DFT results

B3LYP-D4/C-PCM predicts that the intermediate in the aqueous oxidation of the Ge-Si bond of GeH2F-SiH3 (a cluster model of SiGe) by peracetic acid (3 further explicit waters, etchant at 1 mol/L, multistep oxidation; at this point: with the bond whole) has a d(Ge–Si) for the bond to the leaving group of 2.405 angstrom. B3LYP-D4/C-PCM gives the third transition state in the aqueous oxidation of the Ge-Si bond of Ge(OH)-Si at a corner of a ten-atom cage cut from silicon and capped with H, as on a (111) face, with Si elsewhere (a cluster model of SiGe) by H2O2 (3 further explicit waters, etchant at 1 mol/L, multistep oxidation; at this point: Ge-O forms, O-O breaks and 2 H transfers) a d(Ge–Si) for the bond to the leaving group of 2.934 angstrom, an imaginary-mode frequency ν_i (magnitude) of 281 cm-1, a Ge···O distance for the bond being formed of 2.493 angstrom and an entering group–reaction centre–leaving group angle of 36 deg. B3LYP-D4/C-PCM predicts that the SiGe cluster model GeH2(SiH3)-SiH3 in the intermediate state of its Ge–Si bond-breaking reaction with F⁻ in water (2 further explicit waters, etchant at 1 mol/L, direct path with no adduct; at this point: with the bond broken and a new group on the center) has a d(Ge–Si) for the bond to the leaving group of 4.266 angstrom. B3LYP-D4/C-PCM gives the intermediate in the aqueous oxidation of the Ge-Si bond of Ge(OH)2-Si on an edge of a ten-atom cage cut from silicon and capped with H, as on a (100) face, with Si elsewhere (a cluster model of SiGe) by peracetic acid (3 further explicit waters, etchant at 1 mol/L, multistep oxidation; at this point: with the bond whole) a d(Ge–Si) for the bond to the leaving group of 2.436 angstrom. B3LYP-D4/C-PCM gives the first transition state in the aqueous oxidation of the Ge-Si bond of GeH2(OH)-SiH3 (a cluster model of SiGe) by peracetic acid with HF (3 further explicit waters, etchant at 1 mol/L, its parts already together, multistep oxidation; at this point: Si-O forms) a d(Ge–Si) for the bond to the leaving group of 2.396 angstrom and an imaginary-mode frequency ν_i (magnitude) of 74 cm-1. B3LYP-D4/C-PCM gives TS2 (aqueous Ge–Si cleavage by OH⁻, Ge(SiH3)(OH)2-SiH3 cluster model of SiGe) (6 further explicit waters, etchant at 1 mol/L, associative path; at this point: Ge-Si breaks) a d(Ge–Si) for the bond to the leaving group of 3.624 angstrom and an imaginary-mode frequency ν_i (magnitude) of 49 cm-1. B3LYP-D4/C-PCM predicts that the second transition state in the aqueous cleavage of the Ge-Si bond of Ge(OH)2-Si on an edge of a ten-atom cage cut from silicon and capped with H, as on a (100) face, with Si elsewhere (a cluster model of SiGe) by water (3 further explicit waters, in pure water, direct path with no adduct; at this point: H transfer) has a d(Ge–Si) for the bond to the leaving group of 5.671 angstrom and an imaginary-mode frequency ν_i (magnitude) of 778 cm-1. B3LYP-D4/C-PCM gives IM2 in H2O-driven scission of the Ge–Si bond of the SiGe model cluster Ge(SiH3)(OH)2–SiH3 in water (4 further explicit waters, in pure water, associative path; at this point: with the bond broken and a new group on the center) a d(Ge–Si) for the bond to the leaving group of 4.082 angstrom. B3LYP-D4/C-PCM gives the sixth transition state in the aqueous oxidation of the Ge-Si bond of Ge(OH)3-SiH3 (a cluster model of SiGe) by peracetic acid with HF (3 further explicit waters, etchant at 1 mol/L, its parts already together, multistep oxidation; at this point: H transfer) a d(Ge–Si) for the bond to the leaving group of 6.282 angstrom and an imaginary-mode frequency ν_i (magnitude) of 238 cm-1.